{"formula": "HfTaIr2", "sg": "P4/mmm, no. 123", "case": "193Ir Mössbauer spectrum", "xc": "r²SCAN", "quadrupole splitting (QS) at the Ir site [mm/s]": -0.81, "EFG tensor eigenvalue V_zz for Ir [×10²¹ V/m²]": -5.23, "Ir quadrupolar asymmetry parameter η_Q": 0.00}